DFT results

When a C atom (bonded to 2 C and N) of intact adsorbed aniline on am-Al$_2$O$_3$ with a surface OH concentration of 7.2 per nm² (adsorbed at an areal density of 0.90/nm²) is calculated with PBEsol ΔSCF on r2SCAN+rVV10 geometries (remark: one small patch, and a learned potential made the glass; the surface is metastable, as it has a lower form), the core-level C 1s binding energy (from the vacuum level of the adsorbate-free surface, calibrated to one measured line) is 291.52 eV. We ran RPBE ΔSCF on r2SCAN+rVV10 geometries on a C atom (in C2H6N; bonded to 3 H and N; one of 2 alike) of the adsorbed product of the step Hf(NMe2)4 → Hf(NMe2)3* + NMe2* on bare Rh(111) (coverage 1.01 per nm²) (remark: its lab check passed, but had no case like this; the product may have lower forms) and found that its core-level C 1s binding energy (from the Fermi level, calibrated to one measured line) is 285.13 eV. We ran RPBE ΔSCF on r2SCAN+rVV10 geometries on a C atom (bonded to N and 2 C, and to Ru of the surface; C-N 1.38 Å, C-C 1.42 to 1.46 Å, C-surface Ru 2.19 Å) of intact adsorbed benzotriazole on clean Ru(0001) surface (adsorbed at an areal density of 0.99/nm²) (remark: its lab check passed, but had no case like this) and found that its core-level C 1s binding energy (from the Fermi level, calibrated to one measured line) is 285.34 eV. We ran PBEsol ΔSCF on r2SCAN+rVV10 geometries on a C atom (in a molecule with no bond to the surface; bonded to H, O and C) of intact adsorbed butanal on am-SiO$_2$ with a surface OH concentration of 4.1 per nm² (adsorbed at an areal density of 0.69/nm²) (remark: its lab check passed, but had no case like this; one small patch, and a learned potential made the glass; the surface is metastable, as it has a lower form; at best metastable, as a reacted form is lower; less sure, as electrons probably drifted into a level that the hole pulls down) and found that its core-level C 1s binding energy (from the vacuum level of the adsorbate-free surface, calibrated to one measured line) is 293.72 eV. When a C atom (in C2H6ClSi; bonded to 3 H and Si; one of 2 alike) of reacted SiMe2Cl2 (split into C2H6ClSi (on Al and Ni) and Cl (on Al and Ni)) on bare NiAl(110) (coverage 1.08 per nm²) is calculated with r2SCAN ΔSCF on r2SCAN+rVV10 geometries (remark: its lab check passed, but had no case like this; other products may be lower), the core-level C 1s binding energy (from the Fermi level, calibrated to one measured line) is 283.76 eV. When a C atom (in C6H18HfN3; bonded to 3 H and N; C-N 1.47 Å; one of 5 alike) of the adsorbed product of the step Hf(NMe2)4 → Hf(NMe2)3* + NMe2* on bare Ir(111) (coverage 0.98 per nm²) is calculated with RPBE ΔSCF on r2SCAN+rVV10 geometries (remark: its lab check passed, but had no case like this; the product may have lower forms), the core-level C 1s binding energy (from the Fermi level, calibrated to one measured line) is 285.28 eV. We ran RPBE ΔSCF on r2SCAN+rVV10 geometries on a C atom (bonded to 3 H and O) of intact adsorbed SiMe3(OMe) on bare Mo(110) (coverage 0.89 per nm²) (remark: its lab check passed, but had no case like this) and found that its core-level C 1s binding energy (from the Fermi level, calibrated to one measured line) is 286.47 eV. When a C atom (in C4H10AlO; bonded to 3 H and C; one of 2 alike) of reacted AlMe2(OiPr) (split into C4H10AlO (on Si) and CH3 (on Si)) on bare Si(100) slab with p(2×2) dimer buckling (adsorbed at an areal density of 0.85/nm²) is calculated with PBEsol ΔSCF on r2SCAN+rVV10 geometries (remark: its lab check passed, but had no case like this; other products may be lower), the core-level C 1s binding energy (from the vacuum level of the adsorbate-free surface, calibrated to one measured line) is 290.32 eV. We ran HSE06 ΔSCF on r2SCAN+rVV10 geometries on a C atom (in C8H25N4Sn; bonded to 3 H and N; one of 8 alike) of reacted Sn(NMe2)4 (turned into C8H25N4Sn (with H from the slab, on Hf and O)) on amorphous HfO2 with 6.7 OH per nm² (coverage 0.84 per nm²) (remark: its lab check passed, but had no case like this; one small patch, and a learned potential made the glass; other products may be lower) and found that its core-level C 1s binding energy (from the vacuum level of the adsorbate-free surface, calibrated to one measured line) is 290.47 eV. When a C atom (bonded to 2 H and 2 C; C-C 1.50 Å) of gaseous 1-ethylcyclopentadiene (EtCpH) (isolated molecule) is calculated with RPBE ΔSCF on r2SCAN+rVV10 geometries, the core-level C 1s binding energy (from the vacuum level, calibrated to one measured line) is 290.61 eV and the core-level C 1s binding-energy shift (relative to C bonded to 4 H in gaseous CH4) is -0.23 eV. When a C atom (bonded to H and 2 N; C-N 1.32 to 1.34 Å) of intact adsorbed 1,2,4-triazole on clean Cu(111) surface (adsorbed at an areal density of 1.14/nm²) is calculated with PBEsol ΔSCF on r2SCAN+rVV10 geometries (remark: its lab check passed, but had no case like this; a charge-transfer final state, so the main line may lie higher), the core-level C 1s binding energy (from the Fermi level, calibrated to one measured line) is 286.49 eV. When a C atom (bonded to 3 F and C; one of 2 alike) of intact adsorbed hexafluoroacetylacetone (enol) on am-InGaZnO$_4$ with a surface OH concentration of 6.9 per nm² (adsorbed at an areal density of 0.86/nm²) is calculated with r2SCAN ΔSCF on r2SCAN+rVV10 geometries (remark: its lab check passed, but had no case like this; one small patch, and a learned potential made the glass; the surface is metastable, as it has a lower form; at best metastable, as a reacted form is lower; a bond of the surface opens), the core-level C 1s binding energy (from the vacuum level of the adsorbate-free surface, calibrated to one measured line) is 297.24 eV.